First-principles data

We ran CHGNet 0.3.0 (machine-learned potential) on rhombohedral In6CrO12 [#148] and found that its elastic stiffness coefficient c11 is 131.9 GPa, its elastic stiffness coefficient c12 is 126.7 GPa, its elastic stiffness coefficient c13 is 88.90 GPa, its elastic stiffness coefficient c33 is 161.6 GPa and its elastic stiffness coefficient c44 is 37.20 GPa.
We ran r²SCAN+D3(BJ)-ATM on orthorhombic K2S3 [#36] (biaxially strained by +1.5% in the (001) plane) and found that its energy difference ΔE with respect to the unstrained lattice is 1.619 meV per atom and its average of the two in-plane principal stresses (tension taken as positive) is 0.646 GPa.
We ran PBE on InGa2AlP4 [Cm] (+2% biaxial strain in the (010) plane) and found that its d_max from P to its first coordination shell is 2.597 Å and its lattice strain perpendicular to the (010) planes is -1.033 %.
When AuIn3 [I4/mmm] is calculated with WC, the theoretical VBM–CBM gap is 0.0 eV.
When orthorhombic CsAuTe [#51] (biaxially strained by -1.2% in the (001) plane) is calculated with PBEsol (remark: without LO-TO splitting), the top zone-centre optical mode is 201 1/cm.
We ran r²SCAN+rVV10 on orthorhombic AuAlH4 [#65] and found that its DOS within ~0.2 eV of E_F is 0.008 states/eV per atom.
When Fe5SbO8 [C2] is calculated with PBE+U, the net spin moment is 0.0 Bohr magnetons per atom.
When trigonal InGa2N3 [#156] is calculated with PBE, the theoretical VBM–CBM gap is 0.5 eV.